[r2SCAN + transition-state theory with a kT/h prefactor] regular Si-Si bond near the SiO2/Si(001) interface (model 2), 1.9 Å into the Si from interface 1, total charge 0, reaction: Si-Si + HF → Si-F + H-Si (remark: one path at one site in one model; an end point may not be fully relaxed; not checked against measurements): log10 of the zero-point-corrected reverse rate per second (at 125 °C) = -16.1, log10 of the zero-point-corrected reverse rate per second (at 400 °C) = -4.0
[r2SCAN + transition-state theory with a kT/h prefactor] regular Si–O bond near the a-SiO2/β-Ga2O3(-201) interface, 1.7 Å into the amorphous SiO2 from interface 1, total charge 0, reaction: Si-O + H2 → Si-H + H-O (remark: one path at one site in one model; the bonds that change differ from those named; an end point may not be fully relaxed; more than one step, with one saddle converged; not checked against measurements): log10 of the zero-point-corrected reverse rate per second (at 125 °C) = -6.3, log10 of the zero-point-corrected reverse rate per second (at 400 °C) = 1.8
[RPBE + transition-state theory with a kT/h prefactor] Si₂Ge≡Ge• centre near the SiO2/relaxed Si0.5Ge0.5(001) interface, 0.5 Å into the Si0.5Ge0.5 from interface 2, total charge 0, reaction: Ge-H + H2O → Ge-OH + H2 (remark: one path at one site in one model; the products have a lower arrangement; not checked against measurements): log10 of the zero-point-corrected reverse rate per second (at 125 °C) = 1.2, log10 of the zero-point-corrected reverse rate per second (at 400 °C) = 6.2